Computed values

According to r²SCAN, the (111) surface of fluorite-type CoSi2 (Fm-3m) (15.3 Å film) (remark: doubtful: it includes the strain energy of another functional's geometry) has a surface energy of 1.6 J/m2.
According to EAM (force field), CoPt2Ni3 (100) (C2/m) (slab thickness = 19.2 Å) has a surface energy of 2.5 J/m2.
According to MACE-MPA-0 (machine-learned potential), the (001) surface of rock-salt InAs (Fm-3m) (14.4 Å film) has a surface energy of 0.3 J/m2. When InAs (F-43m) is measured, the surface energy is 0.43 J/m² (single crystal, (110) face, indentation).
At the GGA-PBEsol level, YSc3In2N6 (100) (C2/m) (slab thickness = 4.9 Å) shows a surface energy of 2.3 J/m2.
At the GGA-PBE level, CoNi2Si6 (100) (I4/mmm) (slab thickness = 3.8 Å) shows a surface energy of 1.4 J/m2.
At the r²SCAN level, SC16 gallium arsenide (110) (slab thickness = 4.9 Å) (remark: doubtful: it includes the strain energy of another functional's geometry) shows a surface energy of 0.6 J/m2. As measured, GaAs (zinc-blende, F-43m) has a surface energy of 0.86 J/m² ((110) face).
At the DFT-LDA level, the (110) surface of CuCoAl2 (P4/mmm) (4.0 Å film) shows a surface energy of 2.0 J/m2.
According to GGA-PBEsol, TaNbN (11-20) (P3m1) (slab thickness = 7.8 Å) has a surface energy of 3.0 J/m2.
At the GGA-PBEsol level, the (110) face of tungsten digermanide (WGe2) (I4/mmm) (slab thickness = 9.4 Å) shows a surface energy of 1.9 J/m2.
At the rev-vdW-DF2 level, VW3Si8 (010) (Immm) (slab thickness = 11.8 Å) (remark: doubtful: it includes the strain energy of another functional's geometry) shows a surface energy of 2.7 J/m2.
According to r²SCAN, the (110) surface of half-Heusler TaFeSb (F-43m) (10.4 Å film) has a surface energy of 2.2 J/m2.
At the revPBE level, AgAl6 (11-20) (R-3) (slab thickness = 3.8 Å) (remark: doubtful: it includes the strain energy of another functional's geometry) shows a surface energy of 0.8 J/m2.
At the PW91 level, the (100) surface of YAlO3 (Pnma) (8.0 Å film) (remark: doubtful: it includes the strain energy of another functional's geometry) shows a surface energy of 1.5 J/m2.
According to GGA-PBEsol, rhombohedral lanthanum gallate (11-20) (R-3c) (slab thickness = 8.3 Å) has a surface energy of 1.1 J/m2.
At the DFT-LDA level, LaRu2P2 (101) (I4/mmm) (slab thickness = 3.8 Å) (remark: doubtful: it includes the strain energy of another functional's geometry) shows a surface energy of 1.9 J/m2.
According to r²SCAN, AgCu2Sn (11-20) (P-6m2) (slab thickness = 4.1 Å) has a surface energy of 0.9 J/m2.
According to GGA-PBEsol, L12 MgAg3 (111) (slab thickness = 9.4 Å) has a surface energy of 1.0 J/m2.
At the GGA-PBE level, ordered NiGe0.5Si0.5 (010) (Pmc21) (slab thickness = 16.9 Å) (remark: doubtful: it includes the strain energy of another functional's geometry) shows a surface energy of 2.1 J/m2.
According to r²SCAN, bcc iron (001) (slab thickness = 7.1 Å) (remark: doubtful: it includes the strain energy of another functional's geometry) has a surface energy of 2.4 J/m2. In experiments on Fe (δ, Im-3m), the mean surface energy is 2.22 J/m² (high temperature, near melting point).
According to RPBE, ordered Ga0.5Al0.5P (11-20) (R3m) (slab thickness = 7.7 Å) (remark: doubtful: it includes the strain energy of another functional's geometry) has a surface energy of 0.7 J/m2.
At the Buckingham (force field) level, the (001) face of titanium dioxide (TiO2) (Pnma) (slab thickness = 4.5 Å) shows a surface energy of 0.7 J/m2. In experiments on TiO2 (rutile, P42/mnm), the mean surface energy is 2.2 J/m² (surface enthalpy).
At the PET-OMAD-S (machine-learned potential) level, β-germanium nitride (0001) (P63/m) (slab thickness = 6.1 Å) shows a surface energy of 2.0 J/m2.
According to optB88-vdW, tetragonal hafnium dihydride (100) (slab thickness = 8.7 Å) has a surface energy of 2.2 J/m2.
At the MACE-MPA-0 (machine-learned potential) level, RuNiGe2 (001) (P21) (slab thickness = 4.7 Å) shows a surface energy of 1.0 J/m2.
At the GGA-PBE level, the (110) face of niobium (Nb) (slab thickness = 7.0 Å) shows a surface energy of 2.1 J/m2. As measured, Nb (Im-3m) has a mean surface energy of 2.1 J/m² (high temperature, near melting point).
According to r²SCAN, NaIn2 (10-11) (P6/mmm) (slab thickness = 5.5 Å) (remark: doubtful: it includes the strain energy of another functional's geometry) has a surface energy of 0.4 J/m2.
At the GGA-PBEsol level, BaZnAsF (100) (P4/nmm) (slab thickness = 4.2 Å) shows a surface energy of 0.6 J/m2.
At the r²SCAN level, ordered AlP0.5As0.5 (010) (Cm) (slab thickness = 6.0 Å) (remark: doubtful: it includes the strain energy of another functional's geometry) shows a surface energy of 1.0 J/m2.
At the GGA-PBEsol level, InGaNAs (11-20) (R3m) (slab thickness = 5.4 Å) shows a surface energy of 0.3 J/m2.
According to GGA-PBEsol, alpha-gallium(III) oxide (0001) (slab thickness = 9.0 Å) has a surface energy of 1.1 J/m2.
According to GGA-PBE, the (001) surface of tetragonal WSi2 (I4/mmm) (3.9 Å film) has a surface energy of 2.4 J/m2.
At the r²SCAN level, hcp gold (10-10) (P63/mmc) (slab thickness = 10.1 Å) (remark: doubtful: it includes the strain energy of another functional's geometry) shows a surface energy of 0.8 J/m2. Measurements on Au (fcc, Fm-3m) find a mean surface energy of 1.4 J/m² (solid surface tension).